Computed values

Formula; Space group; Theory; Remark; Hole mass (harmonic mean over directions) [m_e]
NaLaZr2O6; P4/mmm; SCAN; doubtful; 1.687
Y₃La₃Ta₂O₁₄ (yttrium lanthanum tantalum oxide); C2; PBEsol; -; 2.133